| crystal | symmetry | case | theory | remark | ΔE_f [eV] |
|---|---|---|---|---|---|
| Ge1 Ni1 Pt1 Si1 | No. 11 | neutral V_{Pt} center, 32-site supercell, all Δμ = 0 relative to the elemental phases | r2SCAN+rVV10 | doubtful: it includes the strain energy of another functional's geometry | 2.48 |
| Al1 As3 Ga3 P1 | No. 160 | neutral P_{As} center (next to 1 Al and 3 Ga), 32-site supercell, all Δμ = 0 relative to the elemental phases | PET-MAD-S 1.6 (machine-learned potential) | - | -0.14 |
| C2 Mo1 Si1 | No. 186 | neutral Cuᵢ center, 32-site supercell, all Δμ = 0 relative to the elemental phases | PBE | - | 1.32 |
| C11b tungsten disilicide | - | neutral Nᵢ center, -1.2% biaxial (001) strain, 27-atom supercell, W-rich conditions | PET-OMAD-S (machine-learned potential) | - | 2.77 |
| HfTiGe2O8 | Immm | neutral O vacancy (next to 1 Ge, 1 Hf and 1 Ti), 36-atom cell, from the pure elements | SevenNet-l3i5 (machine-learned potential) | - | 4.75 |
| Co1 Cu1 Hf2 | No. 123 | neutral V_{Hf} center, 32-site supercell, all Δμ = 0 relative to the elemental phases | r²SCAN | doubtful: it includes the strain energy of another functional's geometry | 1.79 |
| Pt2Ni2SiGe3 | Pm | neutral Pt vacancy (next to 4 Ge, 4 Ni and 2 Si), 32-atom cell, from the pure elements | SevenNet-l3i5 (machine-learned potential) | - | 1.68 |
| TeO₂ (tellurium dioxide) | No. 96 | neutral V_{Te} center, 24-atom supercell, O-rich conditions | PBE | doubtful: it includes the strain energy of another functional's geometry | 4.00 |
| Sb4Se3Te3 | P-1 | neutral Sb vacancy (next to 2 Se and 4 Te), 30-atom cell, from the pure elements | PBE+D3(BJ) | - | 1.48 |
| willemite-II silicon nitride | - | neutral Nᵢ center, 28-atom supercell, N-rich conditions | r²SCAN | doubtful: it includes the strain energy of another functional's geometry | 5.17 |
| SrSnP | P4/nmm | neutral P vacancy, 24-atom cell, from the pure elements | PBEsol | - | 1.05 |
| TaC (tantalum carbide) | No. 139 | neutral V_{C} center, -1.6% biaxial (001) strain, 32-atom supercell, C-rich conditions | MACE-MPA-0 (machine-learned potential) | - | 0.09 |
| C1 N3 Nb2 W2 | No. 6 | neutral Hᵢ center, 24-site supercell, all Δμ = 0 relative to the elemental phases | PBEsol | - | 1.23 |
| C1 Ge1 Si2 | No. 156 | neutral V_{Ge} center (site 1 of 3), 36-site supercell, all Δμ = 0 relative to the elemental phases | PBEsol | doubtful: it includes the strain energy of another functional's geometry | 0.01 |
| S2 Se2 Ta1 W1 | No. 156 | neutral V_{Se} center (next to 3 Ta), 24-site supercell, all Δμ = 0 relative to the elemental phases | TPSS | doubtful: it includes the strain energy of another functional's geometry | 2.28 |
| Cd1 Mg4 O6 Zn1 | No. 10 | neutral V_{O} center (site 3 of 4), 24-site supercell, all Δμ = 0 relative to the elemental phases | r2SCAN+rVV10 | doubtful: it includes the strain energy of another functional's geometry | 7.43 |
| Al1 As4 In3 | No. 160 | neutral V_{In} center (site 3 of 3), 32-site supercell, all Δμ = 0 relative to the elemental phases | MACE-MPA-0 (machine-learned potential) | - | 1.94 |
| As2 B1 Ga1 | No. 160 | neutral As_{B} center, 28-site supercell, all Δμ = 0 relative to the elemental phases | PET-OMAD-S (machine-learned potential) | - | 0.72 |
| tetragonal hafnium oxide | - | neutral V_{Hf} center, 24-atom supercell, Hf-rich conditions | PBEsol | - | 16.73 |
| In1 Nb2 O8 Sc1 | No. 3 | neutral Inᵢ center, 24-site supercell, all Δμ = 0 relative to the elemental phases | PBEsol | - | 5.04 |
| Sc2O2Se | I4/mmm | neutral O vacancy, 25-atom cell, from the pure elements | PBEsol | - | 5.70 |
| Na5 O6 Re1 | No. 12 | neutral V_{Na} center (site 1 of 3), 36-site supercell, all Δμ = 0 relative to the elemental phases | SevenNet-0 (machine-learned potential) | - | 2.61 |
| Hf1 S8 Sn3 | No. 8 | neutral V_{S} center (site 8 of 8), 24-site supercell, all Δμ = 0 relative to the elemental phases | PET-OMat-S+D3(BJ) (machine-learned potential) | - | 1.83 |
| Ge2 Pb1 Si1 | No. 160 | neutral V_{Ge} center (next to 3 Pb and 1 Si), 28-site supercell, all Δμ = 0 relative to the elemental phases | PET-OMAD-S (machine-learned potential) | - | 0.17 |
| Si4 Ta1 Ti3 | No. 47 | neutral V_{Ti} center (site 3 of 3), 32-site supercell, all Δμ = 0 relative to the elemental phases | PBE | doubtful: it includes the strain energy of another functional's geometry | 1.75 |
| Ge2 Se1 Sn1 Te2 | No. 156 | neutral V_{Te} center (6-fold site), 24-site supercell, all Δμ = 0 relative to the elemental phases | r²SCAN | - | 1.88 |
| S5 Sn4 Te3 | No. 8 | neutral Te_{Sn} center (site 1 of 3), 24-site supercell, all Δμ = 0 relative to the elemental phases | PBE | - | 0.65 |
| In5 P3 Sb2 | No. 8 | neutral V_{In} center (site 4 of 5), 30-site supercell, all Δμ = 0 relative to the elemental phases | PW91 | doubtful: it includes the strain energy of another functional's geometry | 2.15 |
| Al6 Ti1 W1 | No. 12 | neutral V_{Al} center (next to 8 Al, 3 Ti and 1 W), 24-site supercell, all Δμ = 0 relative to the elemental phases | r²SCAN | - | 2.35 |
| Mo3 S3 Se3 Te2 W1 | No. 6 | neutral V_{Te} center (next to 1 Mo and 2 W), 24-site supercell, all Δμ = 0 relative to the elemental phases | PBE+D3(BJ) | - | 2.33 |
| MgGeCS | Pmm2 | neutral S vacancy, 32-atom cell, from the pure elements | r²SCAN | - | 2.92 |
| Cd2AsP3 | C2 | neutral P vacancy (next to 2 P), 24-atom cell, from the pure elements | PET-MAD-S 1.6 (machine-learned potential) | - | 1.71 |